Calculated properties

Al₃Li(114) surface (space group I4/mmm, no. 139) by r2SCAN -> WF 3.93 eV
YInAl (space group P63/mmc), (11-28) surface by r2SCAN -> WF 3.70 eV
Mo₆V₂Ti(51̄4̄1) surface (space group P3̄1m, no. 162) by r2SCAN -> WF 3.96 eV
TaSi₂ (tantalum disilicide) (space group I4/mmm, no. 139), (105) facet by r2SCAN -> WF 4.32 eV; vs experiment: TaSi2 (P6222): work function = 4.71 eV (298 K)
Ga₈Cu₂Na(102) surface (space group I4/mmm, no. 139) by r2SCAN -> WF 4.06 eV
Ga₄Ag₄Ba₃(114) surface (space group Immm, no. 71) by r2SCAN -> WF 3.02 eV
Os₃RuLa₂(0001) surface (space group R3̄m, no. 166) by r2SCAN+rVV10 -> WF 2.58 eV
Ti2VTc (space group Fm-3m), (331) surface by r2SCAN -> WF 3.91 eV